With r²SCAN+U+rVV10, we obtain for FeBr₂ in C2/m (remark: elastically unstable) an elastic constant (C11) of 67.6 GPa, an elastic constant (C12) of 19.9 GPa, an elastic constant (C13) of 9.4 GPa, an elastic constant (C22) of 73.4 GPa, an elastic constant (C23) of 9.2 GPa and an elastic constant (C33) of 26.7 GPa.
With r²SCAN, we obtain for BaCuZn₄ in C2/m an elastic constant (C11) of 80.3 GPa, an elastic constant (C12) of 33.6 GPa, an elastic constant (C13) of 37.1 GPa, an elastic constant (C22) of 53.7 GPa, an elastic constant (C23) of 38.1 GPa and an elastic constant (C33) of 94.0 GPa.
Calculations on C22H28Br2N4O2PtS2 in P-1 with r²SCAN+rVV10 shifted to the HSE06 gap yield a refractive index at 589 nm (at 33° from a) of 1.68, a refractive index at 589 nm (at 53° from b) of 2.01 and a refractive index at 589 nm (at 19° from c) of 2.07.
Calculations on Ba₅Au in Cm with r²SCAN yield a site moments (Au) of 0.08 μB.
Calculations on GaRuO₄ in P2₁/c with r²SCAN shifted to the HSE06 gap yield a refractive index at 589 nm (nearly perpendicular to the bc plane) of 3.29, a refractive index at 589 nm (at 8° from c) of 4.21 and a refractive index at 589 nm (along b) of 4.28.
Calculations on C₁₄H₁₄O₃P₂S in P1̄ with r²SCAN+rVV10 shifted to the HSE06 gap yield a refractive index at 589 nm (at 48° from b) of 1.69, a refractive index at 589 nm (at 28° from c) of 1.85 and a refractive index at 589 nm (at 22° from a) of 1.89.
With r²SCAN, we obtain for CaAg5In2 in Immm a permittivity at 633 nm (ε1) of -17 and a permittivity at 633 nm (ε2) of 9.4.
Calculations on ScTi₂Pd₉ in P4/mmm with r²SCAN yield a wavelength (dip in reflectance) of 480 nm and a reflectance (dip in reflectance) of 56 %.